- hexagonal HoB2 in P6/mmm, No. 191: MS2 lattice constant a 3.245 Å, lattice constant c 3.823 Å [experiment: a = 3.281, c = 3.811 Å (hexagonal)]
- defect chalcopyrite CdIn2Te4 in I-4: r2SCAN meta-GGA lattice constant a 6.362 Å, lattice constant c 12.578 Å [experiment: a = 6.205, c = 12.41 Å (defect chalcopyrite, 298 K)]